{"formula": "orthorhombic Fe4ErGe2", "sg": "#58", "case": "(1 1 0) facet", "xc": "RPBE", "N adsorption energy (RPBE) [eV]": -0.80, "O adsorption energy (RPBE) [eV]": -1.61, "DFT-RPBE ΔΔE_ads(N − O) [eV]": 0.81}
{"formula": "L12 Ir3Ti", "sg": "#221", "case": "(1 1 1) facet", "xc": "RPBE", "N adsorption energy (RPBE) [eV]": -0.67, "O adsorption energy (RPBE) [eV]": -0.31, "DFT-RPBE ΔΔE_ads(N − O) [eV]": -0.36}
{"formula": "Co2B", "sg": "I4/mcm", "case": "(211) surface", "xc": "RPBE", "N adsorption energy (RPBE) [eV]": -0.17, "O adsorption energy (RPBE) [eV]": -0.36, "DFT-RPBE ΔΔE_ads(N − O) [eV]": 0.18}
{"formula": "monoclinic WAs2", "sg": "#12", "case": "(2 0 -1) facet", "xc": "RPBE", "N adsorption energy (RPBE) [eV]": 0.55, "O adsorption energy (RPBE) [eV]": 0.60, "DFT-RPBE ΔΔE_ads(N − O) [eV]": -0.05}
{"formula": "orthorhombic FeAmC2", "sg": "#38", "case": "(1 1 1) facet", "xc": "RPBE", "N adsorption energy (RPBE) [eV]": -0.24}
{"formula": "orthorhombic CaSi", "sg": "#62", "case": "(1 0 1) facet", "xc": "RPBE", "N adsorption energy (RPBE) [eV]": -1.18}
{"formula": "schreibersite-type Ni2FeP", "case": "(0 0 1) facet", "xc": "RPBE", "N adsorption energy (RPBE) [eV]": -0.07, "O adsorption energy (RPBE) [eV]": 0.12, "DFT-RPBE ΔΔE_ads(N − O) [eV]": -0.19}
{"formula": "hexagonal AgRh6Ge3Sb", "sg": "#187", "case": "(10-11) facet", "xc": "RPBE", "N adsorption energy (RPBE) [eV]": -0.41, "O adsorption energy (RPBE) [eV]": 0.49, "DFT-RPBE ΔΔE_ads(N − O) [eV]": -0.89}
{"formula": "tetragonal Rh2MnRe", "sg": "#123", "case": "(0 0 1) facet", "xc": "RPBE", "N adsorption energy (RPBE) [eV]": -1.20, "O adsorption energy (RPBE) [eV]": -0.92, "DFT-RPBE ΔΔE_ads(N − O) [eV]": -0.28}
{"formula": "orthorhombic CoCe2Ge", "sg": "#59", "case": "(0 0 1) facet", "xc": "RPBE", "N adsorption energy (RPBE) [eV]": -0.67}
{"formula": "rhombohedral Ru4ReV3Ge2", "sg": "#166", "case": "(0001) facet", "xc": "RPBE", "N adsorption energy (RPBE) [eV]": -0.62}
{"formula": "tetragonal RuTbSi", "sg": "#129", "case": "(0 0 1) facet", "xc": "RPBE", "N adsorption energy (RPBE) [eV]": -0.97}
{"formula": "NdRu3B2", "sg": "P6/mmm", "case": "(10-10) surface", "xc": "RPBE", "N adsorption energy (RPBE) [eV]": -1.40}
{"formula": "CoRh3Ir2P3", "sg": "Imm2", "case": "(100) surface", "xc": "RPBE", "N adsorption energy (RPBE) [eV]": 0.19, "O adsorption energy (RPBE) [eV]": 0.55, "DFT-RPBE ΔΔE_ads(N − O) [eV]": -0.36}